Simulation summary

Mg<sub>14</sub>CrGa (#187)
functional: DFT-r2SCAN
E<sub>form</sub>: 0.02 eV per atom

Sr<sub>4</sub>CoRuO<sub>8</sub> (#65)
functional: r2SCAN+U
E<sub>form</sub>: -2.44 eV per atom

Ti5Fe4Pt (P4/mmm)
functional: DFT-r2SCAN
E<sub>form</sub>: -0.37 eV per atom

Ca6In5Al (Cmmm)
functional: DFT-r2SCAN
E<sub>form</sub>: -0.51 eV per atom

Y<sub>4</sub>ZnS<sub>3</sub> (#139)
functional: DFT-r2SCAN
E<sub>form</sub>: -1.80 eV per atom

TiV<sub>2</sub>Ni (#99)
functional: DFT-r2SCAN
E<sub>form</sub>: -0.12 eV per atom

CaLaIn (P63/mmc)
functional: DFT-r2SCAN
E<sub>form</sub>: -0.57 eV per atom

C<sub>7</sub>H<sub>8</sub>O<sub>9</sub>PbS (#2)
functional: r2SCAN+rVV10
E<sub>form</sub>: -0.83 eV per atom